Calculated properties

According to r2SCAN, Sc₄HfSiO₄(AsO₄)₄ [Imma] has a shear elastic modulus of 82 GPa and a Young's modulus of 214 GPa.
According to r²SCAN+rVV10, the AgMg₃Pd(PO₄)₃ (010) surface [C2/c] has a surface energy γ of 0.98 J/m^2.
At the r2SCAN level, Ta₂W₅ [C2/m] shows a density of 18.53 g/cm³, an energy relative to competing phases of 13 meV atom⁻¹, a cohesive energy of 8.06 eV atom⁻¹ and a total density of states (TDOS) at E_F of 0.40 per eV per atom.
According to r2SCAN, RbGaPo₂ [I4/mcm] has a net magnetization of 0.00 μB per atom.
According to r2SCAN, GaTi₂GeTe₂ [P4̄m2] has an enthalpy of formation of -0.59 eV atom⁻¹.
According to r2SCAN, Nb2Mn2FeAl [Cmcm] has a maximum on-site magnetic moment of 2.39 Bohr magnetons, a saturation magnetic polarisation J_s of 0.00 T, a spin polarization ratio at the Fermi energy (absolute value) of 0.00 % and an energy change from FM to the most stable non-FM ordering of -64 meV per magnetic atom.
According to GW (G0W0 from r²SCAN), AuSc₁₈Ga₅O₃₆ [P1̄] (start: r²SCAN) has a calculated band-gap energy of 3.61 eV.
According to r²SCAN+rVV10, InAl₃S₄ [P6₃/mmc] has a V/N of 23.1 Å3/atom.